- Li2TiTeO6 (R3): rMS-RPBEl hole effective mass mh* harmonically averaged over directions 3.231 m_e
- HfSiO4 (I41/amd): PBEsol hole effective mass mh* harmonically averaged over directions 2.336 m_e
- CuBiO3 (P21/c): r2SCAN+D3(BJ)-ATM hole effective mass mh* harmonically averaged over directions 1.510 m_e
- SrAc2S2H4 (I4/mmm): r2SCAN hole effective mass mh* harmonically averaged over directions 0.494 m_e
- Zn2SiO4 (I-42m): PBEsol hole effective mass mh* harmonically averaged over directions 1.760 m_e, shear modulus (VRH average) 35.54 GPa, E_VRH 96.11 GPa, single-crystal elastic constant C11 138.9 GPa, single-crystal elastic constant C12 87.86 GPa
- Bi2STeI2 (Pm), sheet, 2 layers: r2SCAN+D3(BJ) hole effective mass mh* harmonically averaged over directions 0.812 m_e
- Na4BaAs2 (R-3m): r2SCAN hole effective mass mh* harmonically averaged over directions 0.697 m_e
- CdHgMgO3 (Cc): PBEsol+D3(BJ) (remark: doubtful) hole effective mass mh* harmonically averaged over directions 0.344 m_e
- Rb3K2CuAs2 (R-3m): r2SCAN+D4+SOC hole effective mass mh* harmonically averaged over directions 1.341 m_e
- ordered Sc2Te0.75Se2.25 (C2): r2SCAN hole effective mass mh* harmonically averaged over directions 0.324 m_e, mixing enthalpy with respect to Fddd Sc2Te3 and Fddd Sc2Se3 17.21 meV atom⁻¹
- ZnBi2F8 (C2/m): r2SCAN hole effective mass mh* harmonically averaged over directions 1.443 m_e
- Mg2GaAlIn2O8 (Cm): LAK hole effective mass mh* harmonically averaged over directions 1.473 m_e
- BiSbSe3 (Pmn21), two-dimensional structure, 2 layers: SG4 hole effective mass mh* harmonically averaged over directions 0.659 m_e
- BaBrI (P-62m): PBEsol hole effective mass mh* harmonically averaged over directions 0.703 m_e, shear modulus (VRH average) 14.25 GPa, E_VRH 36.83 GPa, single-crystal elastic constant C11 47.71 GPa, single-crystal elastic constant C12 19.53 GPa, single-crystal elastic constant C13 22.64 GPa
- RbBr2Cl (Cm): PBEsol (remark: doubtful) hole effective mass mh* harmonically averaged over directions 2.169 m_e
- BST50 (BaSrTi2O6) (R3m): LDA (remark: doubtful) hole effective mass mh* harmonically averaged over directions 1.121 m_e